r2SCAN+D3(BJ) predicts that ScGaN2 (P4/nmm) has a computed electronic band gap of 0.8 eV. GW (G0W0@HSE06) gives double perovskite Cs2InBiCl6 a computed electronic band gap of 2.8 eV. r2SCAN+SOC gives Mg5PdZn (P4/mmm) a computed electronic band gap of 0.0 eV. Experimentally, S (Fddd) at ambient pressure has a band gap of 2.65 eV (298 K). AK13 gives S (Cmme) (2 GPa) a computed electronic band gap of 1.5 eV. HSE06 hybrid DFT predicts that ZnAu2Sn (Fm-3m) (same cell size and shape as MgAu2Sn) has a computed electronic band gap of 0.0 eV. WC predicts that MgHg3Se4 (Pm-3m) has a computed electronic band gap of 0.0 eV. DFT (PBEsol) gives Al3AsSb2 (P-3m1) a computed electronic band gap of 0.0 eV. HISS predicts that Y2GaTe (R-3m) (same cell size and shape as La2GaTe) has a computed electronic band gap of 0.0 eV. r2SCAN meta-GGA predicts that Ba3SrNb2O9 (P-3m1) (biaxially strained by +2.4% in the (0001) plane, cell otherwise fixed) has a computed electronic band gap of 3.3 eV. r2SCAN+D3(BJ) predicts that LuSeF (P-6m2) has a computed electronic band gap of 2.1 eV. Measurements on ZnSe (F-43m) find a band gap of 2.7 eV (zincblende, 298 K). DFT (PBEsol) gives zinc-blende ZnSe a computed electronic band gap of 1.2 eV. HSE06 hybrid DFT gives NaBiSe2 (R-3m) a computed electronic band gap of 1.7 eV. r2SCAN meta-GGA predicts that HgZnO2 (I-42d) has a computed electronic band gap of 0.0 eV. HSE06 hybrid DFT predicts that CaMnBr5Cl (P1) has a computed electronic band gap of 1.1 eV. B3LYP predicts that Cd3ZnS4 (P-43m) (at 6 GPa) has a computed electronic band gap of 2.9 eV. HSE06 hybrid DFT gives Ga4AlP4As (I-4m2) a computed electronic band gap of 2.1 eV. HSE06 hybrid DFT gives Sr3Ca3As4P2 (P-62m) a computed electronic band gap of 0.7 eV. HLE16 predicts that MgHgSe2 (P-4m2) has a computed electronic band gap of 1.6 eV. DD-RSH-CAM gives Cs2CaMg2S4 (C2/m) a computed electronic band gap of 5.0 eV. PBEsol+DMFT predicts that YCo2P2 (I4/mmm) ((100)-plane biaxial strain: -1.6%) has a computed electronic band gap of 0.0 eV. WC gives CsInH4 (F-43m) a computed electronic band gap of 4.4 eV. evGW@r2SCAN gives Ca4Mg2SSe5 (C2/m) a computed electronic band gap of 4.5 eV. OFR2 gives Zr2N (P42/mnm) a computed electronic band gap of 0.0 eV. HSE06+D3(BJ) predicts that Sn4ZrS5Se5 (P3m1) has a computed electronic band gap of 1.1 eV.